the aqueous cleavage of the Si-O bond of Si(CH3)3-OSi(OH)3 (a cluster model of a silylated oxide or low-k film) by NH2O⁻, 3 further explicit waters, etchant at 1 mol/L, associative path | r2SCAN-D4/SMD//B3LYP-D4 (remark: this method missed its lab check) | Gibbs free energy of association of the separated reactants into the reactant complex at 25 °C: -28.7 kJ mol⁻¹ | G(TS1) − G(separated reactants) for Si–O formation at 25 °C: 68.8 kJ mol⁻¹ | ΔG_IM relative to the sum of the isolated reactants (adduct intermediate, T = 25 °C): 48.9 kJ mol⁻¹ | Gibbs energy of the Si–O cleavage transition state (TS2) at 25 °C measured from the reactants at infinite separation: 64.1 kJ mol⁻¹ | G(product complex) − G(separated reactants) at 25 °C: 7.7 kJ mol⁻¹
Si–Ge bond cleavage in Si(GeH3)F2-GeH3 (a cluster model of SiGe) by HF in aqueous solution, 3 additional explicit water molecules, 1 M etchant, associative mechanism | PBE0-D3(BJ)/SMD//B3LYP-D4 (remark: this method missed its lab check) | Gibbs free energy of association of the separated reactants into the reactant complex at 25 °C: 34.6 kJ mol⁻¹ | free energy of TS1 (Si–F formation with H transfer) relative to the isolated reactants at 25 °C: 33.6 kJ mol⁻¹ | relative free energy ΔG of the adduct IM1 at 25 °C (separated reactants taken as zero): 22.3 kJ mol⁻¹ | Gibbs energy of the Si–Ge cleavage transition state (TS2) at 25 °C measured from the reactants at infinite separation: 66.1 kJ mol⁻¹ | ΔG of the second intermediate vs. separated reactants (bond broken, new group bound to the center, 25 °C): 64.4 kJ mol⁻¹ | G(product complex) − G(separated reactants) at 25 °C: -58.2 kJ mol⁻¹
aqueous cleavage of the Ge-O bond of GeF3-OSiH3 (a cluster model of SiGe's oxide) by H2O2 (keeping its O-O bond), 3 additional explicit water molecules, 1 M etchant, associative mechanism | PBE0-D3(BJ)/SMD//B3LYP-D4 (remark: this method missed its lab check) | Gibbs free energy of association of the separated reactants into the reactant complex at 25 °C: 33.7 kJ mol⁻¹ | relative free energy ΔG of the adduct IM1 at 25 °C (separated reactants taken as zero): -9.7 kJ mol⁻¹ | relative free energy of TS2 at 25 °C (Ge-O bond formation, separated reactants taken as zero): 3.8 kJ mol⁻¹ | ΔG(IM2) relative to isolated reactants (adduct, T = 25 °C): -12.2 kJ mol⁻¹ | Gibbs free energy change for forming the third intermediate (adduct) from the isolated reactants at 25 °C: -14.6 kJ mol⁻¹ | TS4 Gibbs energy ΔG referenced to the separate reactants at 25 °C (Ge–O bond rupture): 12.9 kJ mol⁻¹
NH3-assisted hydrolysis of the Si–O bond in the SiO2 cluster model Si(OH)2F-OSi(OH)3 in aqueous solution, 3 additional explicit water molecules, 1 M etchant, associative mechanism | LC-ωPBE-D3(BJ)/SMD//B3LYP-D4 (remark: this method missed its lab check) | Gibbs free energy of association of the separated reactants into the reactant complex at 25 °C: -4.8 kJ mol⁻¹ | G(TS1) − G(separated reactants) for Si–O formation at 25 °C: 41.3 kJ mol⁻¹ | relative free energy ΔG of the adduct IM1 at 25 °C (separated reactants taken as zero): 32.5 kJ mol⁻¹ | TS2 free energy vs. free reactants (2 H transfers, 25 °C): 34.9 kJ mol⁻¹ | ΔG(IM2) relative to isolated reactants (adduct, T = 25 °C): -3.4 kJ mol⁻¹ | free energy of the third transition state (Si-O bond breaking) with respect to the isolated reactants at 25 °C: 34.3 kJ mol⁻¹
Si–O bond cleavage in SiF3-OSi(OH)3 (a cluster model of SiO2) by HCl in aqueous solution, associative reaction path, 1 M etchant as a preformed complex, 3 added explicit waters | r2SCAN-D4/SMD//B3LYP-D4 (remark: this method missed its lab check) | Gibbs free energy of association of the separated reactants into the reactant complex at 25 °C: 11.7 kJ mol⁻¹ | Gibbs energy of the first transition state relative to the separated reactants (Si-Cl forms and Si-O forms, 25 °C): 74.9 kJ/mol | relative free energy ΔG of the adduct IM1 at 25 °C (separated reactants taken as zero): 53.1 kJ mol⁻¹ | ΔG(IM2) relative to isolated reactants (adduct, T = 25 °C): 51.6 kJ mol⁻¹ | free energy of the third transition state (Si-O bond breaking) with respect to the isolated reactants at 25 °C: 73.3 kJ mol⁻¹ | G(product complex) − G(separated reactants) at 25 °C: 60.7 kJ mol⁻¹
oxidation by aqueous H2O2 of the Ge–H bond in SiGe modeled as a GeH2(SiH3)–H cluster, single-step oxidation in 1 M etchant, 3 extra water molecules treated explicitly | LC-ωPBE-D3(BJ)/SMD//B3LYP-D4 (remark: this method missed its lab check) | Gibbs free energy of association of the separated reactants into the reactant complex at 25 °C: 28.2 kJ mol⁻¹ | Gibbs free energy of activation relative to the separated reactants at 25 °C (Ge–O and H–O forming, Ge–H and O–O breaking, 4 H transferred): 191.9 kJ mol⁻¹ | G(product complex) − G(separated reactants) at 25 °C: -336.7 kJ mol⁻¹
the aqueous cleavage of the Si-O bond of Si(CH3)3-OSiH3 (a cluster model of a low-k organosilicate) by water (helped by HF), 3 further explicit waters, etchant at 1 mol/L, direct path with no adduct | LC-ωPBE-D3(BJ)/SMD//B3LYP-D4 (remark: this method missed its lab check) | Gibbs free energy of association of the separated reactants into the reactant complex at 25 °C: 25.8 kJ mol⁻¹ | relative free energy of the TS (Si-O formation, Si-O cleavage and 5 H transfers, separated reactants = 0, 25 °C): 109.7 kJ mol⁻¹ | G(product complex) − G(separated reactants) at 25 °C: 42.3 kJ mol⁻¹
aqueous cleavage of the Si-O bond of Si(OSi(OH)3)(OH)2-OSi(OH)3 (a cluster model of SiO2) by OH⁻, 3 additional explicit water molecules, 1 M etchant, associative mechanism | PBE0-D3(BJ)/SMD//B3LYP-D4 (remark: this method missed its lab check) | Gibbs free energy of association of the separated reactants into the reactant complex at 25 °C: -48.0 kJ mol⁻¹ | free energy of TS1 (Si–O formation with H transfer) relative to the isolated reactants at 25 °C: 4.5 kJ mol⁻¹ | ΔG_IM relative to the sum of the isolated reactants (adduct intermediate, T = 25 °C): -5.1 kJ mol⁻¹ | Gibbs energy of the Si–O cleavage transition state (TS2) at 25 °C measured from the reactants at infinite separation: 14.3 kJ mol⁻¹ | G(product complex) − G(separated reactants) at 25 °C: -31.9 kJ mol⁻¹
OH⁻-induced splitting of Ga(OH)2(H2O)-PH2 (GaP model cluster) at its Ga–P bond under aqueous conditions, no further explicit waters, etchant at 1 mol/L, hydrolysis | r2SCAN-D4/SMD//B3LYP-D4 (remark: this method missed its lab check; includes the metal's uptake of water; the metal may hold too few waters; with so few waters the separated reactants lie too high, so the etchant seems too reactive) | Gibbs free energy of association of the separated reactants into the reactant complex at 25 °C: -102.8 kJ mol⁻¹ | transition-state free energy relative to infinitely separated reactants at 25 °C (Ga–O bond forms as Ga–P bond breaks, with H transfer): -8.7 kJ mol⁻¹ | G(product complex) − G(separated reactants) at 25 °C: -108.9 kJ mol⁻¹
Si–H bond scission by F⁻(aq) in the silicon model cluster SiH2(SiH3)–H, 3 additional explicit water molecules, 1 M etchant, associative mechanism | DLPNO-CCSD(T)/CBS//B3LYP-D4 plus ωB97M-V/SMD solvation (remark: this method missed its lab check) | Gibbs free energy of association of the separated reactants into the reactant complex at 25 °C: 31.8 kJ mol⁻¹ | G(TS1) − G(separated reactants) for Si–F formation at 25 °C: 68.7 kJ mol⁻¹ | ΔG_IM relative to the sum of the isolated reactants (adduct intermediate, T = 25 °C): 64.3 kJ mol⁻¹ | Gibbs free energy of TS2 (Si–H bond cleavage with H transfer) relative to the separated reactants at 25 °C: 122.9 kJ mol⁻¹ | G(product complex) − G(separated reactants) at 25 °C: -9.5 kJ mol⁻¹
aqueous cleavage of the B-O bond of [B(OH)F2-OSiH3]⁻ (a cluster model of borosilicate glass) by HF, dissociative mechanism, 3 additional explicit waters, etchant concentration 1 mol/L | r2SCAN-D4/SMD//B3LYP-D4 (remark: this method missed its lab check) | Gibbs free energy of association of the separated reactants into the reactant complex at 25 °C: 9.0 kJ mol⁻¹ | Gibbs energy of the first transition state relative to the separated reactants (B-O breaks and H transfer, 25 °C): 60.8 kJ/mol | intermediate-state free energy ΔG measured from the separate reactants at 25 °C (bond ruptured, nothing bound in its place): 55.6 kJ mol⁻¹ | G(product complex) − G(separated reactants) at 25 °C: -2.6 kJ mol⁻¹
aqueous cleavage of the Hf-N bond of Hf(NH2)3-NHHf(NH2)3 (a cluster model of a nitrogen-rich nitride of Hf) by F⁻, 1 M etchant, 3 more waters treated explicitly, bond from the metal to the incoming group forms first | ωB97M-V/C-PCM//B3LYP-D4 (remark: this method missed its lab check; includes the metal's uptake of water; the metal may hold too few waters; forms with a further bridge, which can be much lower, were left out) | Gibbs free energy of association of the separated reactants into the reactant complex at 25 °C: -230.9 kJ mol⁻¹ | G(TS1) − G(separated reactants) for Hf–F formation at 25 °C: -203.8 kJ mol⁻¹ | ΔG of the intermediate vs. separated reactants (bond intact, new ligand other than H2O on the metal, 25 °C): -264.5 kJ mol⁻¹ | Gibbs energy of the Hf–N cleavage transition state (TS2) at 25 °C measured from the reactants at infinite separation: -234.5 kJ mol⁻¹ | G(product complex) − G(separated reactants) at 25 °C: -271.0 kJ mol⁻¹
aqueous oxidation of the Si-Si bond of Si(OSiH3)3-SiH3 (a cluster model of silicon under its native oxide) by HO2⁻, 3 additional explicit water molecules, 1 M etchant, stepwise oxidation | r2SCAN-D4/SMD//B3LYP-D4 (remark: this method missed its lab check) | Gibbs free energy of association of the separated reactants into the reactant complex at 25 °C: 26.0 kJ mol⁻¹ | ΔG_IM relative to the sum of the isolated reactants (adduct intermediate, T = 25 °C): -4.8 kJ mol⁻¹ | Gibbs free energy of TS2 (Si–O formation, Si–Si and O–O cleavage, H transfer) relative to the separated reactants at 25 °C: -10.0 kJ mol⁻¹ | G(product complex) − G(separated reactants) at 25 °C: -545.2 kJ mol⁻¹
Si–Si bond cleavage in the silicon cluster model SiH3-SiH3 by OH⁻ in aqueous solution, 3 additional explicit water molecules, 1 M etchant, associative mechanism | ωB97M-V/SMD//B3LYP-D4 (remark: this method missed its lab check) | Gibbs free energy of association of the separated reactants into the reactant complex at 25 °C: 28.6 kJ mol⁻¹ | G(TS1) − G(separated reactants) for Si–O formation at 25 °C: 50.4 kJ mol⁻¹ | relative free energy ΔG of the adduct IM1 at 25 °C (separated reactants taken as zero): 36.6 kJ mol⁻¹ | Gibbs free energy ΔG at 25 °C of the second transition state, in which the Si–Si bond breaks, referenced to infinitely separated reactants: 39.2 kJ mol⁻¹ | ΔG of the second intermediate vs. separated reactants (bond broken, new group bound to the center, 25 °C): 22.1 kJ mol⁻¹ | free energy of the third activated complex (H transfer) relative to the sum of the individual reactant free energies at 25 °C: 24.7 kJ mol⁻¹
aqueous cleavage of the Si-Si bond of SiH3-SiH3 (a cluster model of silicon) by HO2⁻ (keeping its O-O bond), 3 additional explicit water molecules, 1 M etchant, associative mechanism | ωB97M-V/SMD//B3LYP-D4 (remark: this method missed its lab check) | Gibbs free energy of association of the separated reactants into the reactant complex at 25 °C: 26.0 kJ mol⁻¹ | G(TS1) − G(separated reactants) for Si–O formation at 25 °C: 28.3 kJ mol⁻¹ | relative free energy ΔG of the adduct IM1 at 25 °C (separated reactants taken as zero): 19.7 kJ mol⁻¹ | ΔG of the second intermediate vs. separated reactants (bond broken, new group bound to the center, 25 °C): 43.0 kJ mol⁻¹ | G(TS3, 2 H transfers) − ΣG(isolated reactants) at 25 °C: 59.1 kJ mol⁻¹ | G(product complex) − G(separated reactants) at 25 °C: -70.5 kJ mol⁻¹
Si–Ge bond cleavage in SiH2(OH)-Ge(SiH3)3 (a cluster model of SiGe) by HF in aqueous solution, 3 additional explicit water molecules, 1 M etchant, associative mechanism | LC-ωPBE-D3(BJ)/SMD//B3LYP-D4 (remark: this method missed its lab check) | Gibbs free energy of association of the separated reactants into the reactant complex at 25 °C: 18.5 kJ mol⁻¹ | Gibbs activation energy ΔG‡ of TS1 measured from the separate reactants (2 H transfers with formation of the Si-F bond, 25 °C): 53.0 kJ mol⁻¹ | relative free energy ΔG of the adduct IM1 at 25 °C (separated reactants taken as zero): 54.5 kJ mol⁻¹ | ΔG of the second intermediate vs. separated reactants (bond broken, new group bound to the center, 25 °C): 49.2 kJ mol⁻¹ | free energy of the third activated complex (H transfer) relative to the sum of the individual reactant free energies at 25 °C: 45.8 kJ mol⁻¹ | G(product complex) − G(separated reactants) at 25 °C: -61.0 kJ mol⁻¹
In–N bond cleavage in InCl2(H2O)-NH2 (a cluster model of InN) by HF in aqueous solution, 1 M etchant, 3 more waters treated explicitly, bond from the metal to the incoming group forms first | ωB97M-V/SMD//B3LYP-D4 (remark: this method missed its lab check; includes the metal's uptake of water; the metal may hold too few waters) | Gibbs free energy of association of the separated reactants into the reactant complex at 25 °C: -34.0 kJ mol⁻¹ | G(TS1) − G(separated reactants) for In–F formation at 25 °C: 2.4 kJ mol⁻¹ | ΔG of the intermediate vs. separated reactants (bond intact, new ligand other than H2O on the metal, 25 °C): -41.2 kJ mol⁻¹ | Gibbs energy of the In–N cleavage transition state (TS2) at 25 °C measured from the reactants at infinite separation: 19.5 kJ mol⁻¹ | G(product complex) − G(separated reactants) at 25 °C: -11.4 kJ mol⁻¹
ethylenediamine-assisted hydrolysis of the Si–O bond in Si(OH)3-OSi(OH)3 (SiO2 cluster model) in aqueous solution, 3 additional explicit water molecules, 1 M etchant, associative mechanism | ωB97M-V/SMD//B3LYP-D4 (remark: this method missed its lab check) | Gibbs free energy of association of the separated reactants into the reactant complex at 25 °C: 1.3 kJ mol⁻¹ | free energy of TS1 (Si–O formation with H transfer) relative to the isolated reactants at 25 °C: 38.1 kJ mol⁻¹ | ΔG_IM relative to the sum of the isolated reactants (adduct intermediate, T = 25 °C): 28.5 kJ mol⁻¹ | Gibbs energy of the Si–O cleavage transition state (TS2) at 25 °C measured from the reactants at infinite separation: 40.2 kJ mol⁻¹ | G(product complex) − G(separated reactants) at 25 °C: 0.7 kJ mol⁻¹
solution-phase Si-Si bond oxidation of Si(SiH3)F2-SiH3 (Si cluster model, oxidizer: HOCl, solvent: water), 3 additional explicit water molecules, 1 M etchant, stepwise oxidation | ωB97M-V/SMD//B3LYP-D4 (remark: this method missed its lab check) | Gibbs free energy of association of the separated reactants into the reactant complex at 25 °C: 19.6 kJ mol⁻¹ | ΔG_IM relative to the sum of the isolated reactants (adduct intermediate, T = 25 °C): 33.5 kJ mol⁻¹ | Gibbs energy of the second transition state relative to the separated reactants (Si-O forms, Si-Si breaks and O-Cl breaks, 25 °C): 63.3 kJ/mol | G(product complex) − G(separated reactants) at 25 °C: -465.0 kJ mol⁻¹
aqueous-phase Si–H scission of Si(OH)2F-H by the OH⁻ ion, 3 additional explicit water molecules, 1 M etchant, associative mechanism | ωB97M-V/SMD//B3LYP-D4 (remark: this method missed its lab check) | Gibbs free energy of association of the separated reactants into the reactant complex at 25 °C: -21.2 kJ mol⁻¹ | G(TS1) − G(separated reactants) for Si–O formation at 25 °C: 25.4 kJ mol⁻¹ | relative free energy ΔG of the adduct IM1 at 25 °C (separated reactants taken as zero): -20.1 kJ mol⁻¹ | Gibbs energy of the Si–H cleavage transition state (TS2) at 25 °C measured from the reactants at infinite separation: 24.6 kJ mol⁻¹ | ΔG of the second intermediate vs. separated reactants (bond broken, new group bound to the center, 25 °C): 2.6 kJ mol⁻¹ | G(product complex) − G(separated reactants) at 25 °C: -107.1 kJ mol⁻¹
oxidation of the Ge–Ge bond in the germanium cluster model GeH2(GeH3)–GeH3 by HO2⁻ in aqueous solution, single-step oxidation in 1 M etchant, 3 extra water molecules treated explicitly | r2SCAN-D4/SMD//B3LYP-D4 (remark: this method missed its lab check) | Gibbs free energy of association of the separated reactants into the reactant complex at 25 °C: 18.6 kJ mol⁻¹ | Gibbs energy of the transition state relative to the separated reactants (2 Ge-O bonds form, Ge-Ge breaks, O-O breaks and H transfer, 25 °C): 80.2 kJ/mol | G(product complex) − G(separated reactants) at 25 °C: -318.4 kJ mol⁻¹
H2PO4⁻-induced splitting of Sn(OH)3-OSn(OH)3 (SnO2 model cluster) at its Sn–O bond under aqueous conditions, 1 M etchant, 3 more waters treated explicitly, bond from the metal to the incoming group forms first | LC-ωPBE-D3(BJ)/SMD//B3LYP-D4 (remark: this method missed its lab check; includes the metal's uptake of water; the metal may hold too few waters; forms with a further bridge, which can be much lower, were left out) | Gibbs free energy of association of the separated reactants into the reactant complex at 25 °C: -53.7 kJ mol⁻¹ | G(TS1) − G(separated reactants) for Sn–O formation at 25 °C: -47.5 kJ mol⁻¹ | ΔG of the intermediate vs. separated reactants (bond intact, new ligand other than H2O on the metal, 25 °C): -103.8 kJ mol⁻¹ | Gibbs energy of the Sn–O cleavage transition state (TS2) at 25 °C measured from the reactants at infinite separation: -60.3 kJ mol⁻¹ | G(product complex) − G(separated reactants) at 25 °C: -71.5 kJ mol⁻¹
aqueous cleavage of the Si-O bond of Si(C3H7)(OH)2-OSiH3 (a cluster model of a low-k film or a silane's monolayer) by HF2⁻, 3 additional explicit water molecules, 1 M etchant, associative mechanism | PBE0-D3(BJ)/SMD//B3LYP-D4 (remark: this method missed its lab check) | Gibbs free energy of association of the separated reactants into the reactant complex at 25 °C: 12.5 kJ mol⁻¹ | G(TS1) − G(separated reactants) for Si–F formation at 25 °C: 67.8 kJ mol⁻¹ | ΔG_IM relative to the sum of the isolated reactants (adduct intermediate, T = 25 °C): 53.7 kJ mol⁻¹ | ΔG‡ of the second TS (Si–O scission with H transfer, 25 °C) measured from the separated reactants: 63.8 kJ mol⁻¹ | G(product complex) − G(separated reactants) at 25 °C: 17.7 kJ mol⁻¹
reaction in water of the HF2⁻ anion with the silicon nitride model compound SiH(OH)2-NHSiH3 to break the Si–N bond, 3 additional explicit water molecules, 1 M etchant, associative mechanism | ωB97M-V/C-PCM//B3LYP-D4 (remark: this method missed its lab check) | Gibbs free energy of association of the separated reactants into the reactant complex at 25 °C: 16.6 kJ mol⁻¹ | G(TS1) − G(separated reactants) for Si–F formation at 25 °C: 52.1 kJ mol⁻¹ | relative free energy ΔG of the adduct IM1 at 25 °C (separated reactants taken as zero): 28.3 kJ mol⁻¹ | TS2 free energy vs. free reactants (2 H transfers, 25 °C): 60.3 kJ mol⁻¹ | ΔG(IM2) relative to isolated reactants (adduct, T = 25 °C): 3.0 kJ mol⁻¹ | G(product complex) − G(separated reactants) at 25 °C: -22.9 kJ mol⁻¹